Computed values

With DFT-LDA, we obtain for MgAuBi (P63/mmc) a computed electronic band gap of 0.00 eV.

Calculations on K$_2$N$_2$F (#12) with AM05 yield a formation energy per atom of -1.35 eV per atom.